formula	system	theory	remark	net number of unpaired electrons at 2.2 Å
an isolated pair of neutral Lu and Re atoms	lowest electronic state found, spin-unrestricted	scalar-relativistic LDA	unlike r2SCAN's	2